Computed values

ZrZnGa2 in P4/mmm
functional: PBEsol
phonon-limited resistivity at 300 K along the best direction: 8.90 μΩ cm
ratio of the highest to the lowest resistivity by direction: 1.60
phonon-limited resistivity at 77 K by Ziman's formula: 1.49 μΩ cm
rise of the phonon-limited resistivity with temperature at 300 K: 0.365 % per K
Drude lifetime of the electrons at 300 K: 16.0 fs
plasma energy in PBEsol: 5.49 eV

KTa(PO4)2 in C2/m
functional: r²SCAN+rVV10
static permittivity: 9

NdIrSi3 in I4mm
functional: r2SCAN
density: 7.90 g/cm³
energy above competing phases: -39 meV/atom
states at Fermi level: 0.28 per eV per atom

CaSb2O4 in P42/mbc
functional: r2SCAN
energy of formation: -2.0 eV per atom